Calculated properties

## RbUO3Br (space group P2_1/m, No. 11)
r2SCAN+rVV10 results
net magnetic moment μ: 0.00 μB per atom

## NbMoC (space group Fdd2)
DFT (r2SCAN) results
net magnetic moment μ: 0.00 μB per atom

## Ag2GaAlSe4 (space group I-4, No. 82)
HSE06+D3 results
net magnetic moment μ: 0.00 μB per atom

## HfFeAs (space group Pnma, No. 62)
DFT (r2SCAN) results
net magnetic moment μ: 0.00 μB per atom

## Pb2Bi2Se5 (space group Pnma, No. 62)
r2SCAN+rVV10 results
net magnetic moment μ: 0.00 μB per atom

## YZr26O54 (space group Fm-3m, No. 225)
DFT (r2SCAN) results
net magnetic moment μ: 0.00 μB per atom

## Ba7Ca(O2)8 (space group Cm, No. 8)
PBE0 results
net magnetic moment μ: 0.00 μB per atom

## RhPd2Bi (space group Pmma, No. 51)
r2SCAN+rVV10 results
net magnetic moment μ: 0.00 μB per atom

## Ag8BiGa7Se8S8 (space group P1, No. 1)
r2SCANh results
net magnetic moment μ: 0.00 μB per atom

## Y2SnTe (space group P4/mmm, No. 123)
r2SCAN+rVV10 results
net magnetic moment μ: 0.00 μB per atom

## Cu8FeGa7O16 (space group P1, No. 1)
DFT (r2SCAN) results
remark: the magnetic order is undecided
net magnetic moment μ: 0.16 μB per atom

## Hf2CuN (space group P6_3/mmc, No. 194)
DFT (r2SCAN) results
net magnetic moment μ: 0.00 μB per atom

## BeGa2SiN4 (space group I-4, No. 82)
DFT (r2SCAN) results
net magnetic moment μ: 0.00 μB per atom

## Ag2CdSiSeS3 (space group Pc, No. 7)
hybrid DFT (HSE06) results
net magnetic moment μ: 0.00 μB per atom

## Ga2MoO6 (space group Pbcn, No. 60)
r2SCAN+rVV10 results
net magnetic moment μ: 0.00 μB per atom

## Na2Ni3O5 (space group P-1)
r2SCAN+U+rVV10 results
net magnetic moment μ: 0.00 μB per atom

## Th4Ge3Se (space group I4/mmm, No. 139)
r2SCAN+rVV10 results
net magnetic moment μ: 0.00 μB per atom

## YAlC (space group Cmcm, No. 63)
vdW-DF3-opt2 results
net magnetic moment μ: 0.00 μB per atom

## MnPt4Cu3 (space group R-3m, No. 166)
DFT (r2SCAN) results
net magnetic moment μ: 0.00 μB per atom

## Zn3TeSe2 (space group Cc, No. 9)
DFT (r2SCAN) results
net magnetic moment μ: 0.00 μB per atom

## β-GeTe
r2SCAN+rVV10 results
net magnetic moment μ: 0.00 μB per atom

## Y4Pd12P (space group Im-3m)
DFT (r2SCAN) results
net magnetic moment μ: 0.00 μB per atom

## Y2AgGa3 (space group P3m1, No. 156)
DFT (r2SCAN) results
net magnetic moment μ: 0.00 μB per atom

## LiPdBi2 (space group P-3m1)
r2SCAN+rVV10 results
net magnetic moment μ: 0.00 μB per atom

## CeMoF6 (space group P312, No. 149)
r2SCAN+U results
net magnetic moment μ: 0.00 μB per atom

## Ba3FeN3 (space group P63/m)
DFT (r2SCAN) results
net magnetic moment μ: 0.00 μB per atom

## Hg3Al2Se6 (space group R3, No. 146)
DFT (r2SCAN) results
net magnetic moment μ: 0.00 μB per atom

## Mg16Hf7TcO32 (space group C2/m, No. 12)
DFT (r2SCAN) results
remark: the magnetic order is undecided
net magnetic moment μ: 0.05 μB per atom

## Hg27PS26 (space group F-43m, No. 216)
HSEsol results
net magnetic moment μ: 0.00 μB per atom

## zinc-blende BePo
hybrid DFT (HSE06) results
net magnetic moment μ: 0.00 μB per atom

## Ta3Ag2N (space group P4_132, No. 213)
DFT (r2SCAN) results
net magnetic moment μ: 0.00 μB per atom

## Au8In3Sn (space group Cm)
DFT (r2SCAN) results
net magnetic moment μ: 0.00 μB per atom